{"compound": "clean Co(0001)", "system": "surface Co atom (bonded to 9 Co, and to Cl of the adsorbate; 0.1 Å above the adsorbate-free surface's top heavy atom; one of 4 alike) beside intact adsorbed HfCp2Cl2, coverage = 1.19/nm2", "method": "r2SCAN on r2SCAN+rVV10 geometries", "Bader atomic charge q(Co) in the electronic ground state [e]": 0.07, "Co Bader charge (core-hole state, incl. hole charge) [e]": -0.03, "Co local magnetic moment (spin part, ground state) [Bohr magnetons]": 1.85, "Co local magnetic moment (spin part, with core hole) [Bohr magnetons]": 0.51}
{"compound": "AuAl2", "space_group": "Fm-3m", "system": "Co migration by the vacancy mechanism, on Al's site, paired with a vacancy of Al", "method": "r2SCAN", "net Bader charge of the Co atom in the transition state [e]": -0.39, "magnetic moment of Co at the transition state [Bohr magnetons]": 1.36, "relaxation volume ΔV_rel at the transition state [Å³]": -6.0, "nearest cobalt-aluminum distance at the transition state [Å]": 2.58, "nearest cobalt-gold distance at the transition state [Å]": 2.88}
{"compound": "rhodium monosilicide", "space_group": "Pnma, #62", "system": "interstitial cobalt diffusion, cell setting with b < a < c", "method": "r2SCAN", "Q_Bader(Co), lowest-energy state [e]": -0.84, "magnetic moment of Co in the lowest-energy state [Bohr magnetons]": 1.00, "defect relaxation volume in the ground state [Å³]": 12.2, "closest Co-Si contact in the lowest-energy structure [Å]": 2.11, "closest Co-Rh contact in the lowest-energy structure [Å]": 2.50}
{"compound": "CoSi2(111) without adsorbates, its outer trilayer consisting of one Co plane between two Si planes", "system": "surface Co atom (bonded to 7 Si, and to Si of the adsorbate; 0.5 Å below the adsorbate-free surface's top heavy atom) beside intact adsorbed SiH3, coverage = 0.91/nm2", "method": "r2SCAN on r2SCAN+rVV10 geometries", "Bader atomic charge q(Co) in the electronic ground state [e]": -1.20, "Co Bader charge (core-hole state, incl. hole charge) [e]": -0.87}
{"compound": "clean Rh(111)", "system": "Co atom (bonded to H, 4 C and Co, and to Rh of the surface) of intact adsorbed dicobalt hexacarbonyl tert-butylacetylene, coverage = 1.01/nm2", "method": "r2SCAN on r2SCAN+rVV10 geometries", "remark": "partly dissociated, with a bond stretched by over 18%; at best metastable, as a reacted form is lower", "Bader atomic charge q(Co) in the electronic ground state [e]": 0.54, "Co Bader charge (core-hole state, incl. hole charge) [e]": 0.40, "number of electrons gained by the adsorbate on core-hole formation from Bader analysis, which overestimates the charge transfer": 0.98}
{"compound": "additional Co atom in phosphosilicate glass (PSG) containing one P atom for every eight Si atoms", "system": "in the +2 charge state, mean over the most stable site of each cell", "method": "r2SCAN", "remark": "the glass is a bond-switching model", "electrons lost by Co according to Bader charge analysis [e]": 1.44, "spin moment of the whole cell (N↑ − N↓) [Bohr magnetons]": 3}